First-principles data

PBEsol gives monoclinic HgZn4Se3STe in Pm a cell volume per atom of 23.9 Å3/atom.
r2SCAN predicts that a (100)-oriented orthorhombic Ga3Al2P5 surface in Imm2 (7.7 Å film) has a theoretical VBM–CBM gap of 1.64 eV.
PBEsol predicts that Fe substituting for Pt in V7Pt in Im-3m (1 in 4) has a substitution energy of 0.75 eV.
HSE06 gives Zn2ZrF8 in C2/m a minimum interatomic distance of 1.973 angstrom.
r2SCAN predicts that carbon-site germanium (site 1 of 2) in trigonal Ta5Nb5C2N3 in P3m1 (25% Ge) has a unit-cell parameter a of 3.113 angstrom, a length of lattice vector c of 25.15 angstrom, a mean distance between the dopant and its 6 nearest neighbours of 2.710 angstrom and an atomic volume change ΔΩ/Ω_0 of 2.814 %.
r2SCAN+rVV10 gives a neutral O vacancy (next to 2 Fe) in Sr3Fe2GaO9 in P-3m1 (45-atom cell) an electronic density of states near the Fermi level (within about 0.4 eV) of 0.114 states/eV per atom, a spin polarisation near the Fermi level of 85.01 %, a total magnetization of the cell of 23 μB and a maximum spin magnetic moment on a single atom of 3.162 μB.
PBEsol gives Sr9LaPd4In2 in C2/m (far pair) (remark: doubtful) a pair binding energy (negative = bound) of 0.072 eV.
HSEsol predicts that a (010)-oriented monoclinic Ti2Nb2CN3 surface in C2/m (6.1 Å film) has an electronic density of states near the Fermi level (within about 0.2 eV) of 0.295 states/eV per atom.
rVV10 gives a two-dimensional structure of monoclinic TiMoSe4 in Cm (4 layers) an electronic density of states near the Fermi level (within about 0.2 eV) of 0.646 states/eV per atom.
r2SCAN+SOC gives a neutral Al vacancy in YPd3Al2 in P63/mmc (36-atom cell, from the pure elements) (remark: doubtful: it includes the strain energy of another functional's geometry) an energy of formation of 2.36 eV.
PBEsol predicts that a (10-10)-oriented trigonal Fe2Co2PtNi surface in P-3m1 (14.0 Å film) has a WF of 4.51 eV.
PET-OMat-S (machine-learned potential) gives lanthanum-site scandium in rhombohedral LaCuO3 in R-3c (1 in 8) a substitution energy of 1.33 eV.